DFT results

Compound & Case & Method & Remark & XPS chemical shift of Zn 2p3/2 from the substrate component [eV] & Initial-state part of BE(Zn 2p3/2) − BE(substrate Zn 2p3/2) [eV] \\
\hline
hydroxylated wurtzite ZnO(0001), with 5.6 bridging OH per nm² & surface Zn atom (bonded to 3 O, and to S of the adsorbate; 1.2 Å below the adsorbate-free surface's top heavy atom) beside the adsorbed product of the step OH* + H2S → SH* + H2O, coverage 0.92 per nm² & r2SCAN ΔSCF on r2SCAN+rVV10 geometries & its lab check passed, but had no case like this; the slab has an unscreened polarization field; the slab's own field lowers the top's lines by roughly 0.2 eV against the substrate's; the product may have lower forms & -0.15 & 0.01 \\